Calculated properties

CuPS3 in P4_2/mnm; r²SCAN; Tr(κ_L)/3 of the isotopically pure material at room temperature (BTE, r2SCAN functional) 3.22 W/mK; proportion of heat-carrying phonon scattering due to four-phonon interactions in an r2SCAN BTE calculation at room temperature 15 %
Y6UO12 in R-3; r²SCAN; Tr(κ_L)/3 of the isotopically pure material at room temperature (BTE, r2SCAN functional) 4.96 W/mK; proportion of heat-carrying phonon scattering due to four-phonon interactions in an r2SCAN BTE calculation at room temperature 9 %
Lu2UO6 in Immm; r²SCAN; Tr(κ_L)/3 of the isotopically pure material at room temperature (BTE, r2SCAN functional) 8.24 W/mK; proportion of heat-carrying phonon scattering due to four-phonon interactions in an r2SCAN BTE calculation at room temperature 5 %
LiTaO2 in P6_3/mmc; r²SCAN; Tr(κ_L)/3 of the isotopically pure material at room temperature (BTE, r2SCAN functional) 27.35 W/mK; proportion of heat-carrying phonon scattering due to four-phonon interactions in an r2SCAN BTE calculation at room temperature 10 %
Sr2ScSbO6 in P2_1/c; r²SCAN; Tr(κ_L)/3 of the isotopically pure material at room temperature (BTE, r2SCAN functional) 3.44 W/mK; proportion of heat-carrying phonon scattering due to four-phonon interactions in an r2SCAN BTE calculation at room temperature 13 %
NaAg3O2 in Ibam; r²SCAN; Tr(κ_L)/3 of the isotopically pure material at room temperature (BTE, r2SCAN functional) 2.20 W/mK; proportion of heat-carrying phonon scattering due to four-phonon interactions in an r2SCAN BTE calculation at room temperature 27 %
TaBO4 in I4_1/amd, temperature: 300; r²SCAN; Tr(κ_L)/3 of the isotopically pure material at room temperature (BTE, r2SCAN functional) 46.26 W/mK; proportion of heat-carrying phonon scattering due to four-phonon interactions in an r2SCAN BTE calculation at room temperature 2 %; phonon mean free path at 50% cumulative lattice thermal conductivity at room temperature (BTE, r2SCAN) 187.7 nm
Ba(N3)Cl in P2_1/m; r²SCAN; Tr(κ_L)/3 of the isotopically pure material at room temperature (BTE, r2SCAN functional) 1.82 W/mK; proportion of heat-carrying phonon scattering due to four-phonon interactions in an r2SCAN BTE calculation at room temperature 12 %